{"formula": "near-interface Si_Al in an a-Al2O3/a-SiO2 stack", "case": "0.1 Å into the amorphous Al2O3 from interface 2, at a site bonded to 4 O", "xc": "DFT-HSE06", "remark": "one site in one model; includes a wider rearrangement of the stack; not converged with the cell's size; this method missed its lab check", "+1/-1 trap level above the valence band edge of amorphous Al2O3 [eV]": 4.44, "trap level (+1/-1) below EC of a-Al2O3 [eV]": 1.00, "+1/-1 trap level above the valence band edge of amorphous SiO2 [eV]": 4.92, "trap level (+1/-1) below EC of a-SiO2 [eV]": 2.55}